Calculated properties

Calculations on the (11-20) surface of PdAuNiSn2 in P3m1 (8.7 Å film) with HISS yield a density of states within about 0.2 eV of the Fermi energy of 0.318 states/eV per atom.
Calculations on a (100)-oriented surface of ZnAuMg6 in I4/mmm (t_film = 9.1 Å) with DFT-r2SCAN yield a density of states within about 0.2 eV of the Fermi energy of 0.322 states/eV per atom.